First-principles data

[r2SCAN meta-GGA] cubic Al₁₆Ir₇Ti₆ in Fm3̄m, no. 225, neutral Ti vacancy (V_{Ti}), cell size N_atoms = 29: mean radial shift ⟨Δr⟩ of the defect's first neighbours (negative if inward) = 0.024 Å, maximum host-atom displacement = 0.516 Å
[r2SCAN meta-GGA] monoclinic Zr₇C₂N₅ in C2/m, no. 12, neutral Zr vacancy (V_{Zr}) (site 3 of 4), cell size N_atoms = 42: mean radial shift ⟨Δr⟩ of the defect's first neighbours (negative if inward) = 0.143 Å, maximum host-atom displacement = 0.164 Å
[r2SCAN meta-GGA] monoclinic Al₇Ni₄Co₃ in Pm, no. 6, neutral Co vacancy (V_{Co}) (site 2 of 3), cell size N_atoms = 28: mean radial shift ⟨Δr⟩ of the defect's first neighbours (negative if inward) = -0.065 Å, maximum host-atom displacement = 0.104 Å
[r2SCAN meta-GGA] rhombohedral ZnMgSeTe in R3m, no. 160, neutral Zn vacancy (V_{Zn}), cell size N_atoms = 28: mean radial shift ⟨Δr⟩ of the defect's first neighbours (negative if inward) = 0.025 Å, maximum host-atom displacement = 0.325 Å
[r2SCAN meta-GGA] rhombohedral Zn₅HgCdTe₇ in R3m, no. 160, neutral Cd on the Zn site (Cd_{Zn}) (site 5 of 5), cell size N_atoms = 42: mean radial shift ⟨Δr⟩ of the defect's first neighbours (negative if inward) = 0.143 Å, maximum host-atom displacement = 0.185 Å
[r2SCAN meta-GGA] hexagonal CuPtBa₂Sb₂ in P6̄m2, no. 187, neutral Cu vacancy (V_{Cu}), cell size N_atoms = 24: mean radial shift ⟨Δr⟩ of the defect's first neighbours (negative if inward) = 0.089 Å, maximum host-atom displacement = 0.089 Å
[r2SCAN meta-GGA] monoclinic AlIn₇P₄As₄ in Pm, no. 6, neutral In vacancy (V_{In}) (site 5 of 7), cell size N_atoms = 32: mean radial shift ⟨Δr⟩ of the defect's first neighbours (negative if inward) = -0.228 Å, maximum host-atom displacement = 0.385 Å
[r2SCAN meta-GGA] tetragonal PdNb₆Ta in I4/mmm, no. 139, neutral Nb on the Pd site (Nb_{Pd}), cell size N_atoms = 32: mean radial shift ⟨Δr⟩ of the defect's first neighbours (negative if inward) = -0.005 Å, maximum host-atom displacement = 0.021 Å
[r2SCAN meta-GGA] Ir2RhGa6 in P-3m1, neutral Ir vacancy, 36-atom cell: mean radial shift ⟨Δr⟩ of the defect's first neighbours (negative if inward) = -0.076 Å, maximum host-atom displacement = 0.326 Å
[r2SCAN meta-GGA] Ba3RuCu2O9 in P-3m1, neutral O vacancy (next to 2 Cu), 30-atom cell: mean radial shift ⟨Δr⟩ of the defect's first neighbours (negative if inward) = 0.188 Å, maximum host-atom displacement = 0.211 Å
[r2SCAN meta-GGA] trigonal NbZr₄HfN₆ in P3m1, no. 156, neutral Zr vacancy (V_{Zr}) (site 3 of 4), cell size N_atoms = 36: mean radial shift ⟨Δr⟩ of the defect's first neighbours (negative if inward) = 0.071 Å, maximum host-atom displacement = 0.213 Å
[GGA-PBEsol] Cr2MoVO6 in R3, neutral V-on-Cr antisite (site 1 of 2), 40-atom cell: mean radial shift ⟨Δr⟩ of the defect's first neighbours (negative if inward) = 0.021 Å, maximum host-atom displacement = 0.029 Å
[r2SCAN meta-GGA] hexagonal InNb₄SiC₂ in P6̄m2, no. 187, neutral Nb on the In site (Nb_{In}), cell size N_atoms = 32: mean radial shift ⟨Δr⟩ of the defect's first neighbours (negative if inward) = -0.006 Å, maximum host-atom displacement = 0.019 Å
[r2SCAN meta-GGA] rhombohedral NiPtF₂ in R3̄m, no. 166, neutral Pt on the Ni site (Pt_{Ni}), cell size N_atoms = 36: mean radial shift ⟨Δr⟩ of the defect's first neighbours (negative if inward) = 0.213 Å, maximum host-atom displacement = 0.215 Å
[GGA-PBEsol] Fe3Co2Pt3Ni4 in Pm, neutral Ni vacancy (next to 2 Co, 4 Fe and 6 Ni), 24-atom cell: mean radial shift ⟨Δr⟩ of the defect's first neighbours (negative if inward) = -0.020 Å, maximum host-atom displacement = 0.088 Å
[r2SCAN meta-GGA] rhombohedral Bi₆AuPd in R3̄, no. 148, neutral Au on the Pd site (Au_{Pd}), cell size N_atoms = 32: mean radial shift ⟨Δr⟩ of the defect's first neighbours (negative if inward) = 0.099 Å, maximum host-atom displacement = 0.104 Å
[r2SCAN meta-GGA] tetragonal Zn₅AuPd₄ in P4/mmm, no. 123, neutral Zn vacancy (V_{Zn}) (site 1 of 3), cell size N_atoms = 40: mean radial shift ⟨Δr⟩ of the defect's first neighbours (negative if inward) = -0.039 Å, maximum host-atom displacement = 0.111 Å
[r2SCAN meta-GGA] Pb3TiSn2O9 in P3m1, neutral Sn vacancy (site 1 of 2), 30-atom cell: mean radial shift ⟨Δr⟩ of the defect's first neighbours (negative if inward) = 0.121 Å, maximum host-atom displacement = 0.710 Å
[r2SCAN meta-GGA] tetragonal In₇Pd₂Ca in I4/mmm, no. 139, neutral Ca on the Pd site (Ca_{Pd}), cell size N_atoms = 30: mean radial shift ⟨Δr⟩ of the defect's first neighbours (negative if inward) = 0.206 Å, maximum host-atom displacement = 0.403 Å
[r2SCAN+D3(BJ)] trigonal Pt₄SnSe₁₀ in P3̄m1, no. 164, neutral Se vacancy (V_{Se}) (site 4 of 5), cell size N_atoms = 45: mean radial shift ⟨Δr⟩ of the defect's first neighbours (negative if inward) = -0.015 Å, maximum host-atom displacement = 0.108 Å
[r2SCAN meta-GGA] rhombohedral Cr₂MnGeSe₆ in R3, no. 146, neutral Cr vacancy (V_{Cr}) (site 2 of 2), cell size N_atoms = 30: mean radial shift ⟨Δr⟩ of the defect's first neighbours (negative if inward) = 0.064 Å, maximum host-atom displacement = 0.502 Å
[r2SCAN meta-GGA] hexagonal Nb₂TiN₃ in P6̄m2, no. 187, neutral Ti vacancy (V_{Ti}), cell size N_atoms = 48: mean radial shift ⟨Δr⟩ of the defect's first neighbours (negative if inward) = 0.075 Å, maximum host-atom displacement = 0.090 Å
[HSE06 hybrid DFT] orthorhombic TiHfV₄O₁₀ in Amm2, no. 38, neutral O vacancy (Vac_{O}) (next to 1 Hf and 2 V), cell size N_atoms = 48: mean radial shift ⟨Δr⟩ of the defect's first neighbours (negative if inward) = -0.029 Å, maximum host-atom displacement = 0.153 Å
[r2SCAN meta-GGA] orthorhombic Cd₂STe in Pmn2₁, no. 31, neutral Cd vacancy (V_{Cd}) (next to 3 S and 1 Te), cell size N_atoms = 32: mean radial shift ⟨Δr⟩ of the defect's first neighbours (negative if inward) = -0.082 Å, maximum host-atom displacement = 0.320 Å